1. CsNpBr6 (cesium neptunium bromide) (C2/c, No. 15): HSE06 calculated electronic band gap 1.77 eV